crystal; system; theory; remark; result
SiON wet-etch step in which OH⁻ cleaves the Si-O bond of the model cluster Si(NH2)3-OSiH3 in water; plus 3 explicit H2O, etchant conc. 1 M, proceeding associatively; LC-ωPBE-D3(BJ)/SMD//B3LYP-D4; "this method missed its lab check; the change with temperature is unreliable"; log10 of the Eyring rate per bond in s⁻¹ (80 °C, 1 mol/L of etchant) 0.4
the aqueous oxidation of the Ge-Si bond of GeF3-SiH3 (a cluster model of SiGe) by HO2⁻; 3 further explicit waters, etchant at 1 mol/L, multistep oxidation; LC-ωPBE-D3(BJ)/SMD//B3LYP-D4; "this method missed its lab check; the change with temperature is unreliable; ωB97M-V's barriers for Ge and SiGe are far above those from measured etch rates"; log10 of the Eyring rate per bond in s⁻¹ (80 °C, 1 mol/L of etchant) -0.4
hydrolysis of the Sn–O bond in the SnO2 cluster model Sn(OH)3-OSn(OH)3 by H2O in aqueous solution; model with 2 extra explicit waters, bond hydrolysis in pure water; LC-ωPBE-D3(BJ)/SMD//B3LYP-D4; "this method missed its lab check; the change with temperature is unreliable; rough, as its top isn't a saddle; the metal has fewer neighbors than in many solids, so may react far more easily than its film; the metal may hold too few waters; ωB97M-V's barriers on metals are below measured ones; forms with a further bridge, which can be much lower, were left out"; "log10 of the Eyring rate per bond in s⁻¹ (80 °C, in pure water) 6.7; log10 of the Eyring rate per bond in s⁻¹ (160 °C, in pure water) 7.8"
the aqueous cleavage of the Si-F bond of Si(OSiH3)(OH)2-F (a cluster model of fluorinated SiO2) by water; 3 further explicit waters, in pure water, associative path; ωB97M-V/C-PCM//B3LYP-D4; "this method missed its lab check; the change with temperature is unreliable"; "log10 of the Eyring rate per bond in s⁻¹ (80 °C, in pure water) -0.2; log10 of the Eyring rate per bond in s⁻¹ (160 °C, in pure water) 0.5"
aqueous cleavage of the Si-O bond of Si(OH)2-O in the ring Si(OH)2O(Si(OH)2O)3 (a cluster model of SiO2) by acid hydrolysis with H3O⁺; plus 3 explicit H2O, etchant conc. 1 M, proceeding associatively; ωB97M-V/C-PCM//B3LYP-D4; "this method missed its lab check; the change with temperature is unreliable; probably too high, as the hydronium must stay beside the bond"; "log10 of the Eyring rate per bond in s⁻¹ (80 °C, 1 mol/L of etchant) -1.1; log10 of the Eyring rate per bond in s⁻¹ (160 °C, 1 mol/L of etchant) -0.6"
wet chemical oxidation of the Ge-Si bond in SiGe (cluster model Ge(SiH3)F2-SiH3) by HO2⁻ in water; reactants plus 3 explicit H2O, etchant conc. 1 M, multistep oxidative route; PBE0-D3(BJ)/SMD//B3LYP-D4; "this method missed its lab check; the change with temperature is unreliable; ωB97M-V's barriers for Ge and SiGe are far above those from measured etch rates"; log10 of the Eyring rate per bond in s⁻¹ (80 °C, 1 mol/L of etchant) 4.1
splitting of Y(OH)2(H2O)-OY(OH)2(H2O) (Y2O3 model cluster) at the Y–O bond by H2O2 (its O–O bond remaining unbroken) under aqueous conditions; 1 M etchant, 3 more waters treated explicitly, bond from the metal to the incoming group forms first; LC-ωPBE-D3(BJ)/SMD//B3LYP-D4; "this method missed its lab check; the change with temperature is unreliable; the metal has fewer neighbors than in many solids, so may react far more easily than its film; the metal may hold too few waters; ωB97M-V's barriers on metals are below measured ones; forms with a further bridge, which can be much lower, were left out"; log10 of the Eyring rate per bond in s⁻¹ (80 °C, 1 mol/L of etchant) 5.3
wet-etch step in which aqueous HF2⁻ breaks the Ge-Si bond of the SiGe cluster model Ge(SiH3)(OH)2-SiH3; plus 2 explicit H2O, etchant conc. 1 M, proceeding associatively; ωB97M-V/C-PCM//B3LYP-D4; "this method missed its lab check; the change with temperature is unreliable; ωB97M-V's barriers for Ge and SiGe are far above those from measured etch rates"; log10 of the Eyring rate per bond in s⁻¹ (80 °C, 1 mol/L of etchant) -7.5
the aqueous cleavage of the Ge-O bond of GeH(GeH3)2-OH (a cluster model of germanium) by HF with H3O⁺; 3 further explicit waters, etchant at 1 mol/L, its parts already together, associative path; ωB97M-V/C-PCM//B3LYP-D4; "this method missed its lab check; the change with temperature is unreliable; rough, as its top isn't a saddle"; log10 of the Eyring rate per bond in s⁻¹ (80 °C, 1 mol/L of preassociated etchant) 7.4
cleavage of the Al–O bond by aqueous F⁻ in the AlF2(H2O)-OAl(OH)2(H2O) cluster model of Al2O3; 1 M etchant, 3 more waters treated explicitly, bond from the metal to the incoming group forms first; LC-ωPBE-D3(BJ)/SMD//B3LYP-D4; "this method missed its lab check; the change with temperature is unreliable; the metal has fewer neighbors than in many solids, so may react far more easily than its film; the metal may hold too few waters; ωB97M-V's barriers on metals are below measured ones; forms with a further bridge, which can be much lower, were left out"; log10 of the Eyring rate per bond in s⁻¹ (80 °C, 1 mol/L of etchant) 6.9
Si–O scission (cluster: Si(OSiH3)2(CH3)-OSiH3, model for: low-k OSG, etchant: aq. OH⁻); plus 3 explicit H2O, etchant conc. 1 M, proceeding associatively; r²SCAN-D4/SMD//B3LYP-D4; "this method missed its lab check; the change with temperature is unreliable"; log10 of the Eyring rate per bond in s⁻¹ (80 °C, 1 mol/L of etchant) 3.0
aqueous cleavage of the B-O bond of [B(OH)2F-OSiH3]⁻ (a cluster model of borosilicate glass) by acid hydrolysis with H3O⁺; reactants plus 3 explicit H2O, etchant conc. 1 M, dissociative mechanism; r²SCAN-D4/SMD//B3LYP-D4; "this method missed its lab check; the change with temperature is unreliable"; "log10 of the Eyring rate per bond in s⁻¹ (80 °C, 1 mol/L of etchant) 7.6; log10 of the Eyring rate per bond in s⁻¹ (160 °C, 1 mol/L of etchant) 7.5"
Ta-O scission by HOAc (aqueous, Ta2O5 modeled as the cluster TaO(OH)2-OTaO(OH)2); 1 M etchant, 3 more waters treated explicitly, bond from the metal to the incoming group forms first; ωB97M-V/C-PCM//B3LYP-D4; "this method missed its lab check; the change with temperature is unreliable; the metal has fewer neighbors than in many solids, so may react far more easily than its film; the metal may hold too few waters; ωB97M-V's barriers on metals are below measured ones; forms with a further bridge, which can be much lower, were left out"; log10 of the Eyring rate per bond in s⁻¹ (80 °C, 1 mol/L of etchant) -0.6
SiH2(OH)–OSiH3 + HF/H3O⁺ reaction in water (Si–O cleavage, cluster model of hydrogen silsesquioxane); 3 additional explicit water molecules, 1 M preassociated etchant, associative pathway; PBE0-D3(BJ)/SMD//B3LYP-D4; "this method missed its lab check; the change with temperature is unreliable"; log10 of the Eyring rate per bond in s⁻¹ (80 °C, 1 mol/L of preassociated etchant) 2.4
the aqueous cleavage of the Ga-As bond of GaCl2(H2O)-AsH2 (a cluster model of GaAs) by HCl; 3 further explicit waters, etchant at 1 mol/L, its parts already together, a path on which the metal first binds the new group; LC-ωPBE-D3(BJ)/SMD//B3LYP-D4; "this method missed its lab check; the change with temperature is unreliable; the metal has fewer neighbors than in many solids, so may react far more easily than its film; the metal may hold too few waters; ωB97M-V's barriers on metals are below measured ones"; log10 of the Eyring rate per bond in s⁻¹ (80 °C, 1 mol/L of preassociated etchant) 4.5
aqueous cleavage of the Si-Si bond of Si(OH)-Si under the dimer of a nine-atom cage cut from Si(100) and capped with H (a cluster model of silicon) by HF; plus 3 explicit H2O, etchant conc. 1 M, proceeding associatively; PBE0-D3(BJ)/SMD//B3LYP-D4; "this method missed its lab check; the change with temperature is unreliable"; log10 of the Eyring rate per bond in s⁻¹ (80 °C, 1 mol/L of etchant) -0.2
the aqueous cleavage of the Si-N bond of Si(NHSiH3)2(OH)-NHSiH3 (a cluster model of silicon nitride) by HF with acetic acid; 3 further explicit waters, etchant at 1 mol/L, its parts already together, associative path; PBE0-D3(BJ)/SMD//B3LYP-D4; "this method missed its lab check; the change with temperature is unreliable; ωB97M-V's Si-N barriers are far below those from measured etch rates"; log10 of the Eyring rate per bond in s⁻¹ (80 °C, 1 mol/L of preassociated etchant) 5.0
breaking of the silicon-silicon bond in SiH2(OH)-Si(OH)3 (a molecular model of silicon) by HF under aqueous conditions; plus 3 explicit H2O, etchant conc. 1 M, proceeding associatively; ωB97M-V/C-PCM//B3LYP-D4; "this method missed its lab check; the change with temperature is unreliable"; log10 of the Eyring rate per bond in s⁻¹ (80 °C, 1 mol/L of etchant) -1.2
F⁻-induced Si–C bond rupture in Si(OH)3-CH2SiH3 (a molecular model of SiC or SiCO) in aqueous media; no further explicit waters, etchant at 1 mol/L, associative path; DLPNO-CCSD(T)/CBS//B3LYP-D4 plus ωB97M-V/SMD solvation; "this method missed its lab check; the change with temperature is unreliable; B3LYP-D4 and ωB97M-V disagree, so the saddle may be misplaced; with so few waters the separated reactants lie too high, so the etchant seems too reactive"; log10 of the Eyring rate per bond in s⁻¹ (80 °C, 1 mol/L of etchant) 0.7
Ge–O bond cleavage in Ge(OH)3-OGe(OH)3 (a cluster model of GeO2) by HF in aqueous solution; plus 3 explicit H2O, etchant conc. 1 M, proceeding associatively; PBE0-D3(BJ)/SMD//B3LYP-D4; "this method missed its lab check; the change with temperature is unreliable"; log10 of the Eyring rate per bond in s⁻¹ (80 °C, 1 mol/L of etchant) 6.5
SiH3–OSiH3 + OH⁻ reaction in water (Si–O cleavage, cluster model of HSQ); plus 3 explicit H2O, etchant conc. 1 M, proceeding associatively; DLPNO-CCSD(T)/CBS//B3LYP-D4 plus ωB97M-V/SMD solvation; "this method missed its lab check; the change with temperature is unreliable; rough, as its top isn't a saddle"; log10 of the Eyring rate per bond in s⁻¹ (80 °C, 1 mol/L of etchant) 5.8
aqueous cleavage of the Ge-O bond of Ge(OH)3-OSiH3 (a cluster model of SiGe's oxide) by two HF; 3 additional explicit water molecules, 1 M preassociated etchant, associative pathway; LC-ωPBE-D3(BJ)/SMD//B3LYP-D4; "this method missed its lab check; the change with temperature is unreliable"; log10 of the Eyring rate per bond in s⁻¹ (80 °C, 1 mol/L of preassociated etchant) 3.5
attack of HF(aq) that breaks the Si–N bond of Si(NH2)2F-NH2 (a cluster representing silicon nitride); plus 3 explicit H2O, etchant conc. 1 M, proceeding associatively; LC-ωPBE-D3(BJ)/SMD//B3LYP-D4; "this method missed its lab check; the change with temperature is unreliable; ωB97M-V's Si-N barriers are far below those from measured etch rates"; log10 of the Eyring rate per bond in s⁻¹ (80 °C, 1 mol/L of etchant) 8.5
aqueous cleavage of the Si-N bond of Si(OPO(OH)2)(OH)2-NHSiH3 (a cluster model of nitride in phosphoric acid) by H3PO4; plus 3 explicit H2O, etchant conc. 1 M, proceeding associatively; LC-ωPBE-D3(BJ)/SMD//B3LYP-D4; "this method missed its lab check; the change with temperature is unreliable; ωB97M-V's Si-N barriers are far below those from measured etch rates"; "log10 of the Eyring rate per bond in s⁻¹ (80 °C, 1 mol/L of etchant) 7.7; log10 of the Eyring rate per bond in s⁻¹ (160 °C, 1 mol/L of etchant) 8.6"
Al–O bond cleavage in Al(OH)2(H2O)-OAl(OH)2(H2O) (a cluster model of Al2O3) by HBr in aqueous solution; extra explicit H2O: 3, etchant: 1 mol/L, preassociated, pathway: direct, no adduct; PBE0-D3(BJ)/SMD//B3LYP-D4; "this method missed its lab check; the change with temperature is unreliable; the metal has fewer neighbors than in many solids, so may react far more easily than its film; the metal may hold too few waters; ωB97M-V's barriers on metals are below measured ones; forms with a further bridge, which can be much lower, were left out"; log10 of the Eyring rate per bond in s⁻¹ (80 °C, 1 mol/L of preassociated etchant) 4.9
wet-etch step in which aqueous HF2⁻ breaks the Al-N bond of the AlN cluster model Al(OH)2(H2O)-NHAl(OH)2(H2O); 1 M etchant, 3 more waters treated explicitly, bond from the metal to the incoming group forms first; DLPNO-CCSD(T)/CBS//B3LYP-D4 plus ωB97M-V/SMD solvation; "this method missed its lab check; the change with temperature is unreliable; the metal has fewer neighbors than in many solids, so may react far more easily than its film; the metal may hold too few waters; ωB97M-V's barriers on metals are below measured ones; forms with a further bridge, which can be much lower, were left out"; log10 of the Eyring rate per bond in s⁻¹ (80 °C, 1 mol/L of etchant) 5.4
Si–N bond cleavage in Si(CH2SiH3)(OH)2-NHSiH3 (a cluster model of SiCN) by HF in aqueous solution; plus 3 explicit H2O, etchant conc. 1 M, proceeding associatively; ωB97M-V/C-PCM//B3LYP-D4; "this method missed its lab check; the change with temperature is unreliable; ωB97M-V's Si-N barriers are far below those from measured etch rates"; log10 of the Eyring rate per bond in s⁻¹ (80 °C, 1 mol/L of etchant) 2.5
the aqueous cleavage of the Si-O bond of SiH-O at a corner of the cage Si4O6, whose other corners bear H (a cluster model of hydrogen silsesquioxane) by HF2⁻; 3 further explicit waters, etchant at 1 mol/L, associative path; r²SCAN-D4/SMD//B3LYP-D4; "this method missed its lab check; the change with temperature is unreliable; rough, as its top isn't a saddle"; log10 of the Eyring rate per bond in s⁻¹ (80 °C, 1 mol/L of etchant) 6.9
the aqueous cleavage of the Ga-P bond of Ga(OH)2(H2O)-PH2 (a cluster model of GaP) by water (helped by NH3); 3 further explicit waters, etchant at 1 mol/L, hydrolysis; LC-ωPBE-D3(BJ)/SMD//B3LYP-D4; "this method missed its lab check; the change with temperature is unreliable; the metal has fewer neighbors than in many solids, so may react far more easily than its film; the metal may hold too few waters; ωB97M-V's barriers on metals are below measured ones"; log10 of the Eyring rate per bond in s⁻¹ (80 °C, 1 mol/L of etchant) 3.1
aqueous cleavage of the Si-C bond of Si(OH)3-CH=CH2 (a cluster model of a low-k film, as made or after a plasma) by acid hydrolysis with H3O⁺; 3 additional explicit water molecules, 1 M etchant, direct pathway without adduct formation; ωB97M-V/C-PCM//B3LYP-D4; "this method missed its lab check; the change with temperature is unreliable; probably too high, as the hydronium must stay beside the bond"; "log10 of the Eyring rate per bond in s⁻¹ (80 °C, 1 mol/L of etchant) -9.0; log10 of the Eyring rate per bond in s⁻¹ (160 °C, 1 mol/L of etchant) -6.9"
attack of H3PO4(aq) that breaks the Si–N bond of Si(NH2)2F-NHSiH3 (a cluster representing silicon nitride); no further explicit waters, etchant at 1 mol/L, associative path; r²SCAN-D4/SMD//B3LYP-D4; "this method missed its lab check; the change with temperature is unreliable; probably overstates the barrier, as another protonated group would leave first; ωB97M-V's Si-N barriers are far below those from measured etch rates"; "log10 of the Eyring rate per bond in s⁻¹ (80 °C, 1 mol/L of etchant) 5.1; log10 of the Eyring rate per bond in s⁻¹ (160 °C, 1 mol/L of etchant) 6.7"
aqueous oxidation of the Si-H bond of Si-H at a corner of a ten-atom cage cut from silicon and capped with H, as on a (111) face (a cluster model of silicon) by HO2⁻; reactants plus 3 explicit H2O, etchant conc. 1 M, multistep oxidative route; LC-ωPBE-D3(BJ)/SMD//B3LYP-D4; "this method missed its lab check; the change with temperature is unreliable"; log10 of the Eyring rate per bond in s⁻¹ (80 °C, 1 mol/L of etchant) -5.4